{"formula": "a-InGaZnO4", "case": "O atom (bonded to 1 In, 1 Ga and 1 Zn; 2.79 Å from the defect) at interstitial H (charge -1; as a hydroxyl; nearest metals Ga at 2.5 Å, Ga at 2.5 Å, Zn at 2.6 Å, Zn at 3.0 Å and In at 3.3 Å)", "xc": "HSE06 on r²SCAN geometries", "remark": "such values missed their lab check; a learned potential made the glass; it may ionize in a larger cell; metals trap two of the electrons, and in HSE06 such forms are almost never as stable as charge +1; includes a lasting rearrangement of the glass", "C_Q(¹⁷O) [MHz]": 5.05}
{"formula": "amorphous In-Ga-Zn oxide (In:Ga:Zn = 5:1:3)", "case": "O atom (bonded to 2 In and 1 Ga; 3.73 Å from the defect) at interstitial H (charge -1; as a hydroxyl; nearest metals Zn at 2.6 Å, In at 2.8 Å, In at 2.9 Å, In at 3.1 Å and In at 3.1 Å)", "xc": "HSE06 on r²SCAN geometries", "remark": "such values missed their lab check; a learned potential made the glass; metals trap two of the electrons, and in HSE06 such forms are almost never as stable as charge +1; includes a lasting rearrangement of the glass", "C_Q(¹⁷O) [MHz]": 4.47}